Compound, Space group, Case, Functional, Remark, Result, observed
B1 scandium(III) nitride(001), -, 20.3-Å-thick slab, PBE, -, ⟨dNN⟩ 2.226 Å; separation of the film's two opposite outermost atomic planes 17.94 Å; closest atom–atom distance 2.181 Å, -
Al4GeO8, No. 12, -, PBE, -, mean atomic volume 10.2 Å^3/atom, -
InGa3Al2P6, P3m1, "neutral P vacancy (site 3 of 6), 36-atom cell", PBEsol+D3, doubtful, M_tot per cell 0.245 Bohr magnetons; maximum local spin moment 0.047 Bohr magnetons, -
rocksalt scandium monobismuthide, -, -, SevenNet-0 (machine-learned potential), -, mean atomic volume 27.6 Å^3/atom, -
WP2, C2/m, -, optB88-vdW, -, density of electronic states g(E) within roughly 0.2 eV on either side of the Fermi level 0.309 states/eV per atom, -
NbSiC2, No. 186, "neutral C vacancy (V_C) (next to 1 Nb and 3 Si), supercell size: 32 atoms", LDA, -, average outward relaxation of the first-neighbor shell around the defect -0.101 Å; largest displacement magnitude among host-lattice atoms 0.323 Å, -
GaAl5As4Sb2, P1, "neutral Ga-on-Sb antisite (next to 3 Al and 1 Ga), 24-atom cell, from the pure elements", PET-OMAD-S (machine-learned potential), -, energy of formation 1.71 eV, -
VCo2Sn, No. 225, "Ta-for-vanadium substitution (Ta_V), 1 in every 8 substituted", PBE, doubtful, density of electronic states g(E) within roughly 0.4 eV on either side of the Fermi level 0.877 states/eV per atom; DOS spin polarization near EF 43.65 %, -
ordered CdS0.6Se0.4, No. 8, "Bi-for-Se substitution (Bi_Se) (site 2 of 2), Bi doping level: 25%", PBE, doubtful, M_tot per cell 0.329 Bohr magnetons; maximum local spin moment 0.067 Bohr magnetons, -
ordered Ga0.2Al0.8P(100), No. 44, 7.7-Å-thick slab, PBEsol, -, ⟨dNN⟩ 2.333 Å; separation of the film's two opposite outermost atomic planes 6.208 Å; closest atom–atom distance 2.319 Å, -
Ru2Al3, I4/mmm, "(001) surface, 7.2 Å film", PBEsol, doubtful: it includes the strain energy of another functional's geometry, specific surface energy 1.54 J m-2, -
ordered Ge0.5Si2.5N4, No. 82, "neutral H at an interstitial site (H_i), 56-atom cell, μi = μi(pure element)", PET-OMAD-S (machine-learned potential), -, energy of formation 0.31 eV, -
Ti2SiTe6, C2/m, "(010) surface, 5.4 Å film", revPBE, doubtful: it includes the strain energy of another functional's geometry, specific surface energy 0.40 J m-2, -
LiAgGa2Te4, No. 82, "K-for-Ag substitution (K_Ag), 1 in every 4 substituted", AM05, -, theoretical widest band gap in the vicinity of the Fermi level 1.123 eV; theoretical E_LUMO − E_HOMO 1.123 eV, -
m-zirconium(IV) oxide, -, "N-for-O substitution (N_O) (4-fold site), N doping level: 12.5%", RPBE, -, M_tot per cell 1 Bohr magnetons; maximum local spin moment 0.570 Bohr magnetons, -
rhombohedral elemental bismuth(11-20), No. 166, 13.7-Å-thick slab, PBE, -, density of electronic states g(E) within roughly 0.2 eV on either side of the Fermi level 0.318 states/eV per atom, -
A-type Y2O3, P-3m1, "(11-20) surface, 5.5 Å film", HSE06@PBE, -, VBM depth below vacuum 5.10 eV, -
Hg2AsI, R3m, "sheet, 3 layers", r²SCAN+D4, -, density of electronic states g(E) within roughly 0.2 eV on either side of the Fermi level 0.073 states/eV per atom, -
ordered Ta0.5Nb0.5P, No. 44, "neutral P vacancy (V_P) (next to 4 Nb and 2 Ta), 36-atom cell, μi = μi(pure element)", SCAN, doubtful: it includes the strain energy of another functional's geometry, energy of formation 4.39 eV, -
Ru2FePb(110), No. 225, 6.6-Å-thick slab, PBEsol, -, specific surface energy 1.64 J m-2, -
HfMoSi(100), No. 62, 6.9-Å-thick slab, PBEsol, -, density of electronic states g(E) within roughly 0.2 eV on either side of the Fermi level 0.838 states/eV per atom, -
zincblende mercury(II) telluride(110), -, 6.9-Å-thick slab, PBE, -, electron affinity χ 3.62 eV, HgTe (F-43m): electron affinity 5.5 eV
ordered Sn0.25Ge0.75S0.25Se0.75, No. 160, "neutral Sn vacancy (V_Sn), supercell size: 32 atoms", PBEsol, -, theoretical widest band gap in the vicinity of the Fermi level 0.543 eV; theoretical E_LUMO − E_HOMO 0.000 eV, -
ScGaO3(11-20), No. 148, 10.4-Å-thick slab, PBE, -, VBM depth below vacuum 6.56 eV, -
zinc germanium dinitride(010), No. 14, 12.7-Å-thick slab, PBEsol, -, VBM depth below vacuum 5.88 eV, -
BaAg2SnS4(001), No. 23, 8.3-Å-thick slab, PBEsol+D3(BJ), -, theoretical E_gap 1.38 eV, "bulk BaAg2SnS4 (orthorhombic, I222): band gap 1.88 eV (single crystal)"
VNbO4, No. 109, -, PBEsol, -, formation enthalpy -2.62 eV atom⁻¹, -
MoSTe, No. 160, -, PBE+D3(BJ), -, mean atomic volume 20.0 Å^3/atom, -
MnP-type nickel monosilicide(100), No. 62, 7.8-Å-thick slab, LDA, doubtful: it includes the strain energy of another functional's geometry, specific surface energy 2.56 J m-2, -
HfSiS(100), No. 129, 5.3-Å-thick slab, RPBE, doubtful: it includes the strain energy of another functional's geometry, specific surface energy 1.54 J m-2, -
ordered Sn0.6Si0.4, No. 8, -, PET-OMat-S (machine-learned potential), -, mean atomic volume 29.6 Å^3/atom, -
HfMoCN, No. 143, "Ru-for-Mo substitution (Ru_Mo) (6-fold site), 1 in every 9 substituted", PET-MAD-S 1.6 (machine-learned potential), -, ΔE_sub 2.25 eV, -